- Cu3AsS4 (Pmn21), Pt substituting for As, 1 in 4: DFT (PBEsol) density of states within about 0.4 eV of the Fermi level 0.339 states/eV per atom
- Ba4CaTa3O12 (Im-3m), C substituting for O (next to 1 Ta), 8.33% C: TM density of states within about 0.4 eV of the Fermi level 0.282 states/eV per atom
- Mg4Sn3 (Immm), neutral Sn vacancy (next to 9 Mg and 3 Sn), 35-atom cell: DFT (PBEsol) density of states within about 0.4 eV of the Fermi level 0.418 states/eV per atom
- Cu₂FeSiSe₄ (Fmm2): SOGGA11 (remark: not the ground state) density of states within about 0.4 eV of the Fermi level 0.421 states/eV per atom, spin polarisation near the Fermi level -50.85 %, largest spin moment on one atom 3.183 μB
- Ca3ZrTa3N8 (R-3m), neutral Ta vacancy, 30-atom cell: HISS density of states within about 0.4 eV of the Fermi level 0.163 states/eV per atom
- 1T-VSe2 (P-3m1), S substituting for Se, 1 in 18: r2SCAN+D3(BJ) (remark: doubtful: the cells may differ in a second way, such as a distortion that only some of them made, so their differences needn't come from the stated change) density of states within about 0.4 eV of the Fermi level 0.465 states/eV per atom, spin polarisation near the Fermi level 70.52 %, net spin moment of the cell 9.793 μB, largest spin moment on one atom 1.327 μB
- TaNbWCo9 (Amm2), neutral Ta-on-Co antisite (next to 8 Co, 2 Nb, 1 Ta and 1 W), 24-atom cell: DFT (PBEsol) density of states within about 0.4 eV of the Fermi level 0.898 states/eV per atom
- HfTi₄S₄Se₆ (P3m1), Sb-on-Ti substitution (site 2 of 4), 6.25% Sb: r2SCAN+D3(BJ)-ATM density of states within about 0.4 eV of the Fermi level 0.279 states/eV per atom
- Fe₃Pt₄PdNi₄ intermetallic (Pm): r2SCAN meta-GGA density of states within about 0.4 eV of the Fermi level 0.638 states/eV per atom, spin polarisation near the Fermi level -55.39 %, largest spin moment on one atom 3.458 μB
- Y3Pd8Cu (Cm): DFT (PBEsol) density of states within about 0.4 eV of the Fermi level 0.541 states/eV per atom
- Ru2Ni2Cu3 (R3m), Ag substituting for Ru (next to 6 Cu and 6 Ru), 12.5% Ag: r2SCAN meta-GGA density of states within about 0.4 eV of the Fermi level 0.908 states/eV per atom
- Ir₂Rh₉Pt intermetallic (P4/mmm): r2SCAN meta-GGA density of states within about 0.4 eV of the Fermi level 1.260 states/eV per atom
- ε-tantalum nitride (P6̄2m), Pd-on-Ta substitution (3-fold site), 1 in 18: DFT-LDA density of states within about 0.4 eV of the Fermi level 0.219 states/eV per atom
- Sr₃PtGa₃Ge₂ (strontium platinum gallium germanide) (P31m), neutral Sr vacancy, 27-atom cell: DFT (PBEsol) (remark: doubtful: this method may have relaxed the cell to another structure than the given one) density of states within about 0.4 eV of the Fermi level 0.451 states/eV per atom
- Ti₃Ir₂NiAl₃ intermetallic (P6̄2m), Sn-on-Al substitution, 1 in 9: DFT (PBEsol) density of states within about 0.4 eV of the Fermi level 0.467 states/eV per atom
- Fe4AlSi3 (P4/mmm), Zn substituting for Al, 1 in 4: MS-B86bl density of states within about 0.4 eV of the Fermi level 0.449 states/eV per atom